Simulation summary

formula	symmetry	case	method	remark	result
CoSi₂	Fm-3m	freestanding [100]-oriented nanowire, 1.64 nm in diameter,, Co₃₀Si₆₀ per period, 90 atoms in total	PBEsol on rescaled r2SCAN geometries	this method missed its lab check on elements' work functions; partly reconstructed from the ideal cut	work function 4.66 eV
SiBr₃CH₃(ads) → SiBr₂CH₃(ads) + Br(ads) on Si-terminated Mo₃Si(110)	-	-	RPBE//rev-vdW-DF2	an adsorbed state has a lower form, perhaps behind a barrier; DFT didn't follow the whole path; the reactant is unbound in this method, so this means little	intrinsic activation energy of the surface step, from the adsorbed reactant 0.38 eV